Within r²SCAN, Cd2Pt3 (space group P4/m) is found to have a spin polarisation of the current, negative for the minority spin of 0.00 %, a lowest plasma frequency of any direction of 4.30 eV, a highest plasma frequency of any direction of 4.64 eV, a resistivity times mean free path of 15.0 10⁻¹⁶ Ω m², a resistivity times mean free path, along the best axis of 13.5 10⁻¹⁶ Ω m² and a resistivity times mean free path, along the worst axis of 16.0 10⁻¹⁶ Ω m².

Within r²SCAN+rVV10, BiCs2HgI6 (space group P21/c) is found to have a spin polarisation of the current, negative for the minority spin of 0.00 %, a root-mean-square Fermi velocity of 6.06 10⁵ m/s, a lowest plasma frequency of any direction of 1.99 eV, a resistivity times mean free path of 59.8 10⁻¹⁶ Ω m², a resistivity times mean free path, along the best axis of 53.5 10⁻¹⁶ Ω m² and a resistivity times mean free path, along the worst axis of 75.5 10⁻¹⁶ Ω m².